First-principles data

fcc Cu Σ9 (221)[1-10] symmetrical tilt grain boundary with O impurity, interstitial site of lowest energy, 1 impurity atom per 0.77 nm²
functional: r²SCAN
remark: this method missed its lab check
E_seg relative to an interstitial site in bulk Cu (negative if bound): -0.91 eV